DFT results

Ge4 In1 Pd3 Sr2 (space group P-4m2, no. 115) | r²SCAN | formation energy -0.64 eV per atom
Ca1 Rh3 Sn6 (space group Cmcm, no. 63) | r²SCAN | formation energy -0.48 eV per atom
Fe4 O8 Sr1 (space group P-1, no. 2) | r2SCAN+U | formation energy -1.72 eV per atom
Hf1 N4 Sc1 Zr2 (space group P2/m, no. 10) | r²SCAN | formation energy -2.02 eV per atom
Ac2 Cr1 Mg1 O6 (space group P21/c, no. 14) | r2SCAN+U | formation energy -3.23 eV per atom
NaLiOsCl6 (space group P-31c) | r²SCAN | formation energy -1.27 eV per atom
Rh1 Zr3 (space group P4/mmm, no. 123) | r²SCAN | formation energy -0.42 eV per atom
Co1 Mn1 P2 (space group P21/m, no. 11) | r²SCAN | formation energy -0.53 eV per atom
Rh2 Sr4 Zn3 (space group C2/m, no. 12) | r²SCAN | formation energy -0.33 eV per atom
Ag6 Ba2 La1 (space group P6/mmm, no. 191) | r²SCAN | formation energy -0.26 eV per atom
PtAu3Sn6 (space group P21/c) | r²SCAN | formation energy -0.16 eV per atom
Y4RhSe2S (space group P2/m) | r²SCAN | formation energy -1.78 eV per atom
Br2 La2 Pb1 (space group R-3m, no. 166) | r2SCAN+rVV10 | formation energy -1.60 eV per atom
Fe1 Ge2 Ni1 Sc1 (space group I-4m2, no. 119) | r²SCAN | formation energy -0.45 eV per atom
Ta2Ni3 (space group P4/nmm) | r²SCAN | formation energy -0.29 eV per atom
Br3 In1 Rb1 (space group P-3, no. 147) | r2SCAN+rVV10 | formation energy -1.40 eV per atom